First-principles data

Calculations on Ba4 Nb1 O12 Pd3 (space group R-3m) with r2SCAN yield an enthalpy of formation of -2.08 eV/atom. Calculations on BaMg2Ga2 (space group I4/mmm) with r2SCAN yield a lightness (L*) of 79, an a* (CIELAB colour) of 0.00, a color parameter b* of 6 and a CIELAB chroma C* of 6. With r2SCAN shifted to the HSE06 gap, we obtain for Ba1 H1 N1 Sr1 (space group R3m) a calculated absorption onset relative to the band gap of 0.11 eV, a lowest photon energy with direct absorption coefficient α_dir ≥ 10 μm⁻¹ of 2.98 eV, an α_dir(589 nm) of 0.00 per μm and a theoretical maximum power conversion efficiency of a 0.5 μm thick solar cell from direct absorption of 8.7 %. With r2SCAN+U shifted to the HSE06 gap, we obtain for Bi1 Co1 F6 Rb1 (space group P3) a lowest photon energy with direct absorption coefficient α_dir ≥ 1 μm⁻¹ of 4.99 eV, a calculated absorption onset relative to the band gap of 0.21 eV, a lowest photon energy with direct absorption coefficient α_dir ≥ 10 μm⁻¹ of 6.41 eV, an α_dir(589 nm) of 0.00 per μm and a theoretical maximum power conversion efficiency of a 0.5 μm thick solar cell from direct absorption of 0.0 %. Calculations on Cu2 F8 K1 (space group I422) with HSE06 yield a max. abs. magnetic moment per Cu atom (within atomic spheres) of 0.13 μ_B. Calculations on Al2 Ca2 Ga1 (space group C2/m) with r2SCAN yield an ε2^inter(3 eV) of 13 and an ε2^inter(5 eV) of 4.4. With r2SCAN, we obtain for Co2PdPtSi2 (space group P4mm) a ratio of absorption cross-section to particle volume for a small sphere suspended in water at wavelengths of 400 to 700 nm of 12 μm²/μm³ and a ratio of absorption cross-section to particle volume for a small sphere suspended in water at wavelengths of 700 to 1350 nm of 5.0 μm²/μm³. Calculations on Pb2PaBr8 (space group C2/m) with HSE06 yield a calculated smallest direct band-gap energy Eg,dir of 2.99 eV. Calculations on Cu1 Fe1 Hf1 Zr1 (space group F-43m) with r2SCAN yield an atomic volume of 16.6 Å3/atom. With r2SCAN, we obtain for CoSbTe (space group P2/m) an elastic modulus c44 of 52.3 GPa, an elastic modulus c55 of 90.0 GPa, an elastic modulus c66 of 71.4 GPa, an elastic modulus c15 of 2.7 GPa, an elastic modulus c25 of 1.1 GPa and an elastic modulus c35 of -2.2 GPa. With r2SCAN, we obtain for Ac1 Cu1 N4 Zr2 (space group Cmcm) an energy above the convex hull of 2 meV atom⁻¹, a crystal binding energy relative to isolated atoms of 6.17 eV/atom, a D_calc of 8.22 g/cm3 and an E_form (SOC) of -1.422 eV/atom. Calculations on indium manganite (space group P63/mmc) with r2SCAN yield a paramagnetic Curie temperature θp of -337 K.